According to r2SCAN+rVV10, a CoAl(001)/KNbO<sub>3</sub>(001)/CoAl(001) capacitor (P4mm film, Co-terminated electrodes) under short-circuit boundary conditions (monodomain ferroelectric of 17 cation planes with KO terminations, CsCl-type CoAl epitaxially strained to it, atomically sharp interfaces) (remark: not checked against measurements; sensitive to spin; carriers spilled into the film in r2SCAN+rVV10, so barriers and fields reflect a pinned band edge, not the interface) has an out-of-plane electric field in the film (negative if it opposes the polarization) of -2.4 MV/cm.